DFT results

BaNiSi2 (P21/m) | N12 | DOS within ~0.4 eV of E_F: 0.601 states/eV per atom
HfZr3Sb2P2 (P3m1) | DFT-r2SCAN (remark: without LO-TO splitting) | maximum zone-center phonon frequency (no LO-TO splitting): 371 cm^-1
Cd5HgTe6 (C2, no. 5) | DFT-HSE06 | calculated energy band gap: 1.21 eV
CGaTi2 MAX phase | PBEsol+SOC | DOS within ~0.4 eV of E_F: 0.392 states/eV per atom
N2ScZr (R-3m, no. 166), C_N, 1 in 14 | r²SCAN+D3(BJ)-ATM | substitution energy: 2.11 eV
Ca3SrZn8 (P3m1, no. 156), neutral v_Zn (site 1 of 4), 36-atom cell | DFT-r2SCAN | DOS within ~0.4 eV of E_F: 0.467 states/eV per atom
Ti3Co4Ni2Al3 (P4mm), neutral Co-on-Ni antisite (13-fold site), 48-atom cell, from the pure elements | DFT-r2SCAN (remark: doubtful) | E_f: -0.15 eV
CdS2Te3Zn4(010) (Cm, no. 8), 8.3 Å film | HISS | EA: 3.23 eV
GaHf4N2Sn (P-6m2, no. 187), Zr_Hf (site 2 of 2), 1 in 16 | DFT-PBEsol | substitution energy: -0.15 eV
CaO8Ti2W(110) (C2/m, no. 12), 14.1 Å film | DFT-PBEsol | EA: 5.30 eV
Cu2CdSiSe4 (I-42m), Sb substituting for Se, 1 in 16 | SevenNet-l3i5 (machine-learned potential) | substitution energy: 1.34 eV
CaCoH6Li(110) (F-43m, no. 216), 4.7 Å film | vdW-DF-C09 | IP: 4.51 eV
Hf4TiN4 (I4/m), (001) surface, 6.8 Å film | DFT-PBEsol | workfunction: 2.91 eV
InLa2O6Sc(010) (P2_1/c, no. 14), 8.5 Å film | DFT (LDA) | EA: 3.42 eV
B4Co9P2Pd (C2/m, no. 12), far pair | AM05 | DOS within ~0.4 eV of E_F: 1.004 states/eV per atom | spin polarization near the Fermi level: -13.72 % | net spin magnetic moment per cell: 4.307 μ_B | maximum local spin moment: 0.399 μ_B
MgCdSn2F12 (I4/mmm) | DFT (LDA) (remark: doubtful: it includes the strain energy of another functional's geometry) | formation energy: -2.52 eV atom⁻¹
CsRbSb2S4 (C2) | PET-OMat-S+D3(BJ) (machine-learned potential) | VRH shear modulus G: 5.39 GPa | Young's modulus E in the Hill approximation: 14.54 GPa | Poisson's ratio (Hill): 0.348 | speed of sound (longitudinal, polycrystalline): 2.523 km/s | polycrystalline transverse sound velocity: 1.218 km/s | Debye characteristic temperature from elastic data: 126.2 K
HfFeCoGa (F-43m), Zn substituting for Ga, 1 in 8 | DFT-r2SCAN | substitution energy: 1.05 eV
Ni2O5P (Fddd, no. 70), C_P, 1 in 4 | DFT-PBEsol | lattice parameter along the a axis: 7.321 angstrom | length of lattice vector b: 7.434 angstrom | unit-cell edge length c: 11.57 angstrom | mean dopant–neighbour distance over the 4 closest atoms: 1.399 angstrom | relative change in mean atomic volume: -3.574 %
LiNbWO6 (P-421m), neutral W-on-Li antisite, 36-atom cell | DFT-r2SCAN | mean outward relaxation of the nearest neighbours around the defect: -0.104 angstrom | largest atomic shift in the host crystal: 0.224 angstrom
C3FeLa3 (Cmcm, no. 63) | DFT-r2SCAN | DOS within ~0.4 eV of E_F: 0.470 states/eV per atom | spin polarization near the Fermi level: 5.38 % | maximum local spin moment: 1.424 μ_B
full-Heusler Co2GeMn, Cr_Ge, 1 in 8 | DFT-PBEsol | DOS within ~0.4 eV of E_F: 0.477 states/eV per atom | spin polarization near the Fermi level: 67.92 % | net spin magnetic moment per cell: 42 μ_B | maximum local spin moment: 3.060 μ_B
Cu2Mg3Y3Zn (P31m, no. 157) | DFT-r2SCAN | DOS within ~0.4 eV of E_F: 0.729 states/eV per atom
PdTa3 (Pm-3n, no. 223) | DFT-r2SCAN | speed of sound (longitudinal, polycrystalline): 4.715 km/s | polycrystalline transverse sound velocity: 2.463 km/s | Debye characteristic temperature from elastic data: 317.4 K